formula & theory & remark & result \\
\hline
the reaction CH2C(CH2)CHO* + O* → CH2C(CH2)CO* + OH* on Ru(0001) & harmonic transition-state theory on rev-vdW-DF2 & this method missed its lab check on barriers & log10 of the forward rate constant in s⁻¹ (200 °C, per site at unit coverages) -1.9; log10 of the forward rate constant in s⁻¹ (300 °C, per site at unit coverages) 0.8; log10 of the forward rate constant in s⁻¹ (400 °C, per site at unit coverages) 2.7; log10 of the backward rate constant in s⁻¹ (300 °C, per site at unit coverages) 4.7 \\
CHCH(C)O* → CHCHO* + C* on Mo(111) & harmonic transition-state theory on RPBE//rev-vdW-DF2 & - & log10 of the forward rate constant in s⁻¹ (200 °C) 3.9; log10 of the forward rate constant in s⁻¹ (300 °C) 5.6; log10 of the forward rate constant in s⁻¹ (400 °C) 6.7; log10 of the backward rate constant in s⁻¹ (300 °C, per site at unit coverages) 3.8 \\